Simulation summary

When HfNi2As (space group P63/mmc) is calculated with DFT (r2SCAN), the ε_2 at 3 eV excluding the intraband (Drude) term is 15 and the ε_2 at 5 eV excluding the intraband (Drude) term is 13.